Simulation summary

corundum (alumina), complex formed by magnesium replacing aluminum and a vacant aluminum site (Mg_Al–Va_Al), charge -1, spin 1/2, about C1 symmetry, nucleus: Al with 6 O at 1.76 to 2.08 Å, 1.92 Å from the atom with the most spin
functional: DD-PBE0 on HSE06 geometries
remark: the ground state is unsure
quadrupole coupling eQVzz/h of ²⁷Al: -4.80 MHz
net spin on the atom (in its Voronoi cell): -0.006 electrons

AbA-CbC-stacked bilayer of Janus MoSSe (S-Mo-Se, bottom to top) on MoSe₂, site order bottom to top, uppercase = anion, coherently strained layers
functional: LDA
remark: not checked against measurements
energy relative to AbA BaB stacking: 25.45 meV per unit cell
interlayer spacing between the facing atomic planes: 3.029 Å
electrostatic potential step (vacuum above minus below): 567.4 mV
interlayer shear mode of rigid layers: 15.7 cm-1
interlayer breathing mode of rigid layers: 27.6 cm-1

amorphous SiO₂ with 4.1 OH per 100 Å² of surface, TiCl4 adsorbed on a full inhibitor layer of acetic acid (bound by AcOH + OH* → C2H3O2* + H2O; 3.4 per nm²), less one molecule per cell,, slab cell with a surface area of 1.45 nm²
functional: transition-state theory on r²SCAN+rVV10
remark: not checked against measurements; one patch of a glass that a learned potential made; the slab has a lower form; with estimated vibrations
Arrhenius activation energy of molecular desorption (250 °C): 0.88 eV
log10 of the prefactor of molecular desorption in s⁻¹ (250 °C): 16.9
log10 of the rate constant of molecular desorption in s⁻¹ (150 °C): 6.4
log10 of the rate constant of molecular desorption in s⁻¹ (250 °C): 8.5
log10 of the rate constant of molecular desorption in s⁻¹ (350 °C): 9.8

the gas-phase reaction SiH3Me + H2O → SiH2Me(OH) + H2
functional: ωB97M-V//PBE0-D3(BJ)
reaction enthalpy at 298 K: -79.7 kJ/mol
Gibbs energy of reaction at 298 K and 1 bar: -74 kJ/mol
Gibbs energy of reaction at 500 K and 1 bar: -71 kJ/mol
Gibbs energy of reaction at 700 K and 1 bar: -70 kJ/mol